Hf3SiO8 (P-43m); PET-OMAD-S (machine-learned potential); longitudinal sound velocity vl (polycrystalline): 6.399 km s⁻¹; vt (polycrystal): 3.328 km s⁻¹; ΘD (elastic): 510.4 K
Sr4Au4In3Ag (P1); PBEsol; longitudinal sound velocity vl (polycrystalline): 2.928 km s⁻¹; vt (polycrystal): 1.329 km s⁻¹; ΘD (elastic): 151.6 K
SrCu2 (Fd-3m); PET-MAD-S 1.6 (machine-learned potential); longitudinal sound velocity vl (polycrystalline): 3.491 km s⁻¹; vt (polycrystal): 1.603 km s⁻¹; ΘD (elastic): 201.3 K
KNa5H4F2 (Cmmm); PBEsol; longitudinal sound velocity vl (polycrystalline): 5.503 km s⁻¹; vt (polycrystal): 3.322 km s⁻¹; ΘD (elastic): 446.4 K
BaSrSi (F-43m); LDA; longitudinal sound velocity vl (polycrystalline): 3.360 km s⁻¹; vt (polycrystal): 1.787 km s⁻¹; ΘD (elastic): 178.2 K
TaWCoRu5 (Immm); HSE06; longitudinal sound velocity vl (polycrystalline): 6.205 km s⁻¹; vt (polycrystal): 3.405 km s⁻¹; ΘD (elastic): 472.6 K
Cd2HgZnS3Se (Pm); PBEsol; longitudinal sound velocity vl (polycrystalline): 3.885 km s⁻¹; vt (polycrystal): 1.816 km s⁻¹; ΘD (elastic): 210.6 K
SrCaSi (F-43m); PBEsol0; longitudinal sound velocity vl (polycrystalline): 5.034 km s⁻¹; vt (polycrystal): 2.958 km s⁻¹; ΘD (elastic): 304.4 K
RbCdIrIBr3Cl2 (P1); PBEsol; longitudinal sound velocity vl (polycrystalline): 2.172 km s⁻¹; vt (polycrystal): 1.082 km s⁻¹; ΘD (elastic): 112.7 K
Y2Se2S (P-1); PBEsol; longitudinal sound velocity vl (polycrystalline): 4.371 km s⁻¹; vt (polycrystal): 2.573 km s⁻¹; ΘD (elastic): 283.7 K
In4Ga2AlAsSb6 (Cm); PBEsol; longitudinal sound velocity vl (polycrystalline): 3.841 km s⁻¹; vt (polycrystal): 2.126 km s⁻¹; ΘD (elastic): 224.5 K
K3RbAg2Sb2 (Pm); PBEsol; longitudinal sound velocity vl (polycrystalline): 2.777 km s⁻¹; vt (polycrystal): 1.512 km s⁻¹; ΘD (elastic): 155.0 K